{"compound": "Si-C bond cleavage of the SiF₃-CH₂NH₂ cluster by molecular HF in aqueous solution (pristine or plasma-exposed low-k film model)", "system": "extra explicit waters: 3, etchant: 1 M, mechanism: associative", "method": "B3LYP-D4/C-PCM", "remark": "this method missed its lab check", "Gibbs energy change at 25 °C on going from the structure at the foot of the ωB97M-V barrier to the one at its top [kJ mol⁻¹]": 133.1}
{"compound": "bare Rh(111)", "system": "band of the antisymmetric C-H stretch of CH3 bonded to O (2 modes per cell) at the reacting site before the step OMe* + H* → MeOH (earlier: MeOH dissociates at a bond to H), 1.0 nm² cell", "method": "r2SCAN+rVV10", "remark": "such values missed their lab check in r2SCAN+rVV10", "harmonic vibrational frequency (intensity-weighted average) [cm⁻¹]": 3090, "Morse-estimated fundamental ν01 [cm⁻¹]": 2959, "vibrational wavenumber in the harmonic approximation with hydrogen exchanged for deuterium [cm⁻¹]": 2294}
{"compound": "second intermediate in the aqueous cleavage of the Si-O bond of SiF3-OTi(OH)3 (a cluster model of a silicate of Ti) by water", "system": "3 further explicit waters, in pure water, associative path; at this point: adduct", "method": "B3LYP-D4/C-PCM", "distance between the central Si and the leaving O [Å]": 1.762}
{"compound": "a-InGaZnO (In:Ga:Zn = 2:3:1)", "system": "Ga atom (with a share of the trapped electrons; neighbours O at 1.87, 1.90 and 1.94 Å; nearest metal Ga at 2.44 Å; 1.76 Å from the defect) at an O vacancy (charge 0; the missing O was bonded to 1 In and 2 Ga; nearest metals Ga at 1.7 Å, Ga at 1.8 Å, In at 2.6 Å, In at 3.2 Å and Zn at 3.5 Å)", "method": "r2SCAN meta-GGA", "remark": "a learned potential made the glass", "ns(defect) − ns(no defect) within the same atom's sphere": 0.11}
{"compound": "ZnSnO₃ in the amorphous state", "system": "reaction Zn-O + H2 → Zn-H + H-O of one molecule with one Zn-O bond, for one 2.07 Å Zn–O bond chosen for a low-energy transition state, attacked Zn bonded to 4 O, leaving O bonded to 3 Zn and 1 Sn at 97°, 111° and 125° to that bond", "method": "rev-vdW-DF2 on r2SCAN+rVV10 geometries", "remark": "not checked against measurements; a learned potential made the glass; other bonds change too; the search is unsure in glasses with a metal; includes a lasting rearrangement of the glass", "ΔE(free molecule + empty glass → pre-reaction complex) [eV]": 0.58}
{"compound": "dissociation of adsorbed NiCl₂ into adsorbed NiCl and Cl on Al/Ni-terminated NiAl(110) with 12.8 preadsorbed Al atoms per nm²", "system": "supercell area of 0.94 nm²", "method": "harmonic transition-state theory on RPBE//rev-vdW-DF2", "log10 γ at 300 °C, γ = reaction probability per gas-surface collision": 0.0}
{"compound": "Ta₂AlC", "space_group": "P6₃/mmc", "system": "Pt at the Al position", "method": "optB86b-vdW on r2SCAN geometries", "remark": "not checked against measurements", "defect formation energy of dissolved Pt, chemical potentials fixed by bulk Pt and bulk Al [eV]": -0.26}
{"compound": "a-InGaZnO (In:Ga:Zn = 2:1:3)", "system": "O atom (neighbours Ga at 1.89 Å (which has 5 O), In at 2.15 Å (5 O), In at 2.16 Å (6 O); 2.78 Å from the defect) at interstitial H (charge -1; as H on metal; nearest metals Zn at 1.9 Å, In at 1.9 Å, Zn at 2.1 Å, Zn at 2.2 Å and In at 3.4 Å)", "method": "HSE06 on r2SCAN geometries", "remark": "such values missed their lab check; a learned potential made the glass; usually not the lowest form at this charge; includes a lasting rearrangement of the glass", "¹⁷O NMR quadrupolar coupling parameter C_Q [MHz]": -3.78, "quadrupolar asymmetry": 0.42}
{"compound": "clean GaAs(111)B(2×2) slab", "system": "reaction Zn(CH3)2(g) → ZnCH3* + CH3* (dissociative adsorption) at two atoms of one trimer (bare As and bare As), 1.66 nm² supercell", "method": "r2SCAN+rVV10", "remark": "not checked against measurements", "binding energy before reaction (negative if bound) [eV]": -0.37, "product energy referenced to the separated reactants [eV]": -0.86}
{"compound": "gaseous AlClBr2", "system": "name: dibromochloroaluminium", "method": "binary-encounter-Bethe (BEB) theory on G0W0 levels//ωB97X-D3(BJ)", "remark": "this method missed its lab check", "maximum total ionisation cross section by electron impact [Å²]": 14.1}
{"compound": "the reaction MoO2F2* → MoOF2* + O* on Mo(110) precovered with 10.7 NH per nm²", "system": "1.12 nm² cell", "method": "RPBE//rev-vdW-DF2", "remark": "the barrier may be too high, as the path starts above the reactants' lowest state; the saddle has no imaginary mode on a rigid slab; the layer rearranges into a higher form than its reference, and a lower one may exist; the clean surface was searched harder than the layer; the saddle is mainly another motion than the bond's breaking", "transition-state energy relative to that on the clean surface, both referenced to the gas phase [eV]": 2.19}
{"compound": "monoclinic zirconia", "space_group": "P2₁/c", "system": "C at the O position adjacent to Sc at the Zr position, charge 0, spin 1/2, on the O site with 3 Zr at a mean 2.09 Å, about C1 symmetry, nucleus: Sc with 6 O at 2.07 to 2.26 Å and 1 C at 2.30 Å, part of the defect, 2.3 Å from the atom with the most spin", "method": "r2SCAN on HSE06 geometries", "remark": "not checked against measurements; this charge is never the stable one", "scandium-45 quadrupole coupling constant (QCC) [MHz]": 16.9}
{"compound": "O_i near the a-HfO₂/a-InGaZnO₄ interface", "system": "5.5 Å from interface 2 in a-HfO₂, coordinated by 2 Hf and 1 O in the +2 charge state and by 3 Hf in the -2 charge state", "method": "TASK", "remark": "one site in one model; shallow levels aren't counted; the defect moves or rebonds away from this site", "stable charge state at the VBM of amorphous InGaZnO₄ [e]": 2, "stable charge state at the CBM of amorphous InGaZnO₄ [e]": -2}
{"compound": "bare β-Ga2O3(010)", "system": "surface O atom (bonded to 2 Ga, and to Al of the adsorbate; level with the adsorbate-free surface's top heavy atom) beside reacted AlEt3 (split into C4H10Al (on Ga and O) and C2H5 (on Ga)), coverage 0.73 per nm²", "method": "HSE06 ΔSCF on r2SCAN+rVV10 geometries", "remark": "its lab check passed, but had no case like this; the surface is metastable, as it has a lower form; other products may be lower", "O 1s binding energy (referenced to the vacuum level of the adsorbate-free surface, calibrated to one measured line) [eV]": 536.76, "EB(O 1s) − EB(substrate O 1s) [eV]": 0.46}
{"compound": "interstitial H in non-crystalline Ga-Zn oxide of metal ratio Ga:Zn = 1:5", "system": "realization no. 7 of the 150-atom cell", "method": "DD-PBE0 + transition-state theory with r2SCAN prefactors", "remark": "a learned potential made the glass; the activation energy is too high, to judge by measurements", "log10 defect diffusivity (cm²/s), 200 °C, EF at conduction band minimum, trapping at q = -1": -15.5}
{"compound": "the gas-phase ion-pair formation e⁻ + La(NH2)(NMe2)2 → La(NH2)(NMe2)⁺ + NMe2⁻ + e⁻", "method": "B2GP-PLYP-D3(BJ)//ωB97X-D3(BJ)", "remark": "not checked against measurements", "0 K thermochemical limit for the reaction [eV]": 7.75}
{"compound": "amorphous GaZnO_x (Ga/Zn = 5/1)", "system": "O atom (bonded to 2 Ga and 2 Zn; to 2 Ga and 1 Zn without the defect; 2.91 Å from the defect) at interstitial H (charge -1; as H on metal; nearest metals Ga at 1.7 Å, Zn at 1.7 Å, Ga at 3.0 Å, Ga at 3.1 Å and Ga at 3.2 Å)", "method": "r2SCAN meta-GGA", "remark": "not checked against measurements; a learned potential made the glass; usually not the lowest form at this charge; includes a lasting rearrangement of the glass; without the cell's charged background, about 0.2 eV higher per unit of positive charge; with the core hole its sign may differ", "initial-state ΔBE(O 1s) vs. the O mean in the defect-free film [eV]": -0.45, "initial-state O 1s core-level binding energy shift relative to the same atom in the defect-free structure [eV]": -0.20}
{"compound": "Si-rich hydrogenated amorphous silicon nitride (a-SiN:H, 13 at.% H, Si₅₂N₅₆H₁₆ supercell)", "system": "one He atom, energetically preferred site in one glass model, centered 2.14 Å from the nearest atom of the unperturbed network, closest approach He–H at 2.16 Å", "method": "r2SCAN on r2SCAN+rVV10 geometries", "remark": "not checked against measurements; the glass is a bond-switching model", "incorporation energy relative to the isolated gas species (negative if bound) [eV]": 0.10}
{"compound": "P_Si + H near the HfO₂/Si(001) interface", "system": "depth 0.4 Å in the Si, upper (001) face against HfO₂, interface 1", "method": "HSE06 hybrid DFT", "remark": "one site in one model; not checked against measurements", "H binding energy at fixed charge state q = 0 (free-atom reference, positive = bound) [eV]": 3.03}
{"compound": "silicon-I", "system": "substitutional S adjacent to a single vacancy, charge-state-specific ground-state geometry", "method": "HSE06 hybrid DFT", "remark": "the spin is unsure", "(+1/0) charge transition level above the VBM at -1.5% hydrostatic volume change [eV]": 0.499, "(+1/0) charge transition level above the VBM at +1.5% hydrostatic volume change [eV]": 0.640, "charge transition level ε(+1/0) relative to the VBM at +2% biaxial strain in the (001) plane, most favorable defect orientation [eV]": 0.450, "defect level E(+1/0) − Ev in the most stable orientation, uniaxially stressed along [110] to +1% strain [eV]": 0.551}
{"compound": "aluminum nitride (AlN)", "space_group": "P6₃mc", "system": "cleavage along a (10-10) plane doped with Te at N sites, wurtzite, 1.62 Te atoms/nm² (1 per 4 primitive surface cells), charge-neutral supercell, cleaved across an interlayer spacing of 1.79 Å, both faces terminated by Al and N", "method": "HSE06 on r2SCAN geometries", "remark": "not checked against measurements; may depend on the slab's thickness", "E_seg per Te atom (bulk → relaxed cleavage surface, negative values weaken cohesion) [eV]": -7.79, "change in relaxed work of separation ΔW_sep/W_sep,0 relative to the pure crystal [%]": -43.2, "energy per unit cross-sectional area to cleave into two relaxed surfaces [J/m²]": 2.65}
{"compound": "amorphous InGaO_x (In/Ga = 1/5)", "system": "O atom (bonded to 3 Ga; 3.42 Å from the defect) at interstitial H (charge -1; as a hydroxyl; nearest metals Ga at 2.3 Å, Ga at 2.5 Å, Ga at 2.6 Å, Ga at 2.7 Å and Ga at 2.9 Å)", "method": "r2SCAN meta-GGA", "remark": "not checked against measurements; a learned potential made the glass; metals trap two of the electrons, and in HSE06 such forms are almost never as stable as charge +1; includes a lasting rearrangement of the glass; without the cell's charged background, about 0.2 eV higher per unit of positive charge; with the core hole its sign may differ", "initial-state ΔBE(O 1s) vs. the O mean in the defect-free film [eV]": -0.20, "initial-state O 1s core-level binding energy shift relative to the same atom in the defect-free structure [eV]": -0.14}
{"compound": "sphalerite (zinc sulfide)", "system": "Sn at the S position", "method": "r2SCAN with HSE06 band edges", "remark": "a further charge may be stable", "maximum stable charge state, q_max [e]": 4, "lowest thermodynamically stable charge state [e]": -2}
{"compound": "reaction TiI4(g) + 1/2 Si2Cl6(g) + 7/2 H2(g) → TiSi(s) + 3 HCl(g) + 4 HI(g)", "method": "CCSD(T) with measured sublimation enthalpies and rev-vdW-DF2's formation energy of the solid", "ΔH_rxn(298 K) [eV]": 4.48}